DFT results

| Formula | Symmetry | Case | Theory | Free path beyond which half of the heat is carried at 600 K by the Boltzmann equation in a learned potential [nm] |
|---|---|---|---|---|
| fergusonite yttrium niobate | #15 | temperature: 600 | Boltzmann equation in PET-MAD (on a structure that the potential relaxed and DFT didn't) | 4.4 |